First-principles data

- LaCaGe3 [Cmcm]: DFT-r2SCAN unscreened Drude plasma energy 2.98 eV, lowest unscreened intraband plasma energy over electric-field directions 2.18 eV, energy of the lowest-lying plasmon 13.60 eV, plasmonic figure of merit −ε′/ε″ at 633 nm 0.20, solar absorptance αs (opaque) 48 %, luminous transmittance of a 10 nm thick film 33 %
- Ca2Pd3Sb4 [I4/mmm]: DFT-r2SCAN unscreened Drude plasma energy 3.83 eV, lowest unscreened intraband plasma energy over electric-field directions 1.66 eV, energy of the lowest-lying plasmon 14.04 eV, plasmonic figure of merit −ε′/ε″ at 633 nm 0.78, solar absorptance αs (opaque) 40 %, luminous transmittance of a 10 nm thick film 48 %
- Hg4NaRb [P6/mmm]: DFT-r2SCAN unscreened Drude plasma energy 4.42 eV, lowest unscreened intraband plasma energy over electric-field directions 3.81 eV, energy of the lowest-lying plasmon 1.16 eV, photon-energy span of the clear window above the plasmon 0.09 eV, solar absorptance αs (opaque) 49 %, luminous transmittance of a 10 nm thick film 39 %
- Y3Au2Al7 [R-3m]: DFT-r2SCAN unscreened Drude plasma energy 3.91 eV, lowest unscreened intraband plasma energy over electric-field directions 3.34 eV, energy of the lowest-lying plasmon 14.41 eV, solar absorptance αs (opaque) 40 %, luminous transmittance of a 10 nm thick film 17 %, hyperbolic bandwidth 0.00 eV
- BaRhPtBi2 [P21/m]: r²SCAN+rVV10 unscreened Drude plasma energy 3.43 eV, lowest unscreened intraband plasma energy over electric-field directions 1.37 eV, energy of the lowest-lying plasmon 10.92 eV, plasmonic figure of merit −ε′/ε″ at 633 nm 0.31, solar absorptance αs (opaque) 44 %, luminous transmittance of a 10 nm thick film 39 %
- MgPd2As [Pnma]: DFT-r2SCAN unscreened Drude plasma energy 2.84 eV, lowest unscreened intraband plasma energy over electric-field directions 2.16 eV, energy of the lowest-lying plasmon 16.04 eV, solar absorptance αs (opaque) 48 %, luminous transmittance of a 10 nm thick film 31 %, hyperbolic bandwidth 0.00 eV
- Sc2AgSn [P4/mmm]: DFT-r2SCAN unscreened Drude plasma energy 3.48 eV, lowest unscreened intraband plasma energy over electric-field directions 3.29 eV, energy of the lowest-lying plasmon 13.13 eV, solar absorptance αs (opaque) 50 %, luminous transmittance of a 10 nm thick film 36 %, hyperbolic bandwidth 0.00 eV
- Zr5Rh4Zn [P4/mmm]: DFT-r2SCAN unscreened Drude plasma energy 4.87 eV, lowest unscreened intraband plasma energy over electric-field directions 3.19 eV, energy of the lowest-lying plasmon 12.03 eV, plasmonic figure of merit −ε′/ε″ at 633 nm 0.37, solar absorptance αs (opaque) 39 %, luminous transmittance of a 10 nm thick film 34 %
- Au5Pd4 [Immm]: DFT-r2SCAN unscreened Drude plasma energy 6.06 eV, lowest unscreened intraband plasma energy over electric-field directions 5.99 eV, energy of the lowest-lying plasmon 23.61 eV, plasmonic figure of merit −ε′/ε″ at 633 nm 0.50, solar absorptance αs (opaque) 34 %, luminous transmittance of a 10 nm thick film 29 %
- Cu3LaSi2 [C2/m]: DFT-r2SCAN unscreened Drude plasma energy 3.78 eV, lowest unscreened intraband plasma energy over electric-field directions 2.79 eV, energy of the lowest-lying plasmon 14.86 eV, solar absorptance αs (opaque) 44 %, luminous transmittance of a 10 nm thick film 27 %, hyperbolic bandwidth 0.00 eV
- GaZr2Ge3 [Amm2]: DFT-r2SCAN unscreened Drude plasma energy 3.89 eV, lowest unscreened intraband plasma energy over electric-field directions 2.91 eV, energy of the lowest-lying plasmon 17.51 eV, solar absorptance αs (opaque) 45 %, luminous transmittance of a 10 nm thick film 17 %, hyperbolic bandwidth 0.00 eV
- Sn2Ru3Sc [P-3m1]: DFT-r2SCAN unscreened Drude plasma energy 3.23 eV, lowest unscreened intraband plasma energy over electric-field directions 2.09 eV, energy of the lowest-lying plasmon 19.35 eV, solar absorptance αs (opaque) 52 %, luminous transmittance of a 10 nm thick film 26 %, hyperbolic bandwidth 0.00 eV
- GaMnTaC [P6_3mc]: DFT-r2SCAN unscreened Drude plasma energy 2.72 eV, lowest unscreened intraband plasma energy over electric-field directions 1.26 eV, energy of the lowest-lying plasmon 20.42 eV, solar absorptance αs (opaque) 46 %, luminous transmittance of a 10 nm thick film 22 %, hyperbolic bandwidth 0.00 eV
- Sc3Ir4Si4 [Immm]: DFT-r2SCAN unscreened Drude plasma energy 3.05 eV, lowest unscreened intraband plasma energy over electric-field directions 2.38 eV, energy of the lowest-lying plasmon 20.08 eV, solar absorptance αs (opaque) 49 %, luminous transmittance of a 10 nm thick film 28 %, hyperbolic bandwidth 0.00 eV
- YZn [Cmcm]: DFT-r2SCAN unscreened Drude plasma energy 3.77 eV, lowest unscreened intraband plasma energy over electric-field directions 2.92 eV, energy of the lowest-lying plasmon 12.72 eV, plasmonic figure of merit −ε′/ε″ at 633 nm 0.56, solar absorptance αs (opaque) 42 %, luminous transmittance of a 10 nm thick film 40 %
- AlGa6Mg3 [Immm]: DFT-r2SCAN unscreened Drude plasma energy 6.66 eV, lowest unscreened intraband plasma energy over electric-field directions 5.36 eV, energy of the lowest-lying plasmon 13.60 eV, plasmonic figure of merit −ε′/ε″ at 633 nm 0.75, solar absorptance αs (opaque) 21 %, luminous transmittance of a 10 nm thick film 9 %